Q: What does DFT-r2SCAN give for tetragonal Fe6 Ga1 Tl1 [P4/mmm]?
A: The computed energy band gap is 0.00 eV.

Task: estimate the r2SCAN+D3(BJ) result for hexagonal S4 Se2 W1 Zr2 [P-6m2].
Answer: ρ 5.400 g/cm3, mean NN distance 2.559 angstrom, lattice parameter a 3.473 angstrom, unit-cell parameter c 19.21 angstrom and mean Zr-site bond distance (CN = 6) 2.557 angstrom